Calculated properties

formula; case; theory; remark; Gibbs energy barrier at 25 °C (largest rise from the reactants or any minimum reached first) [kJ/mol]; log10 of the Eyring rate per bond in s⁻¹ (25 °C, 1 mol/L of etchant)
HF2⁻ attack on a Si(OH)3-NHBH2 cluster representing SiBN with Si–N bond rupture in aqueous medium; 3 further explicit waters, etchant at 1 mol/L, associative path; DLPNO-CCSD(T)/CBS//B3LYP-D4 plus ωB97M-V/SMD solvation; "this method missed its lab check; ωB97M-V's Si-N barriers are far below those from measured etch rates"; 67.3; 1.0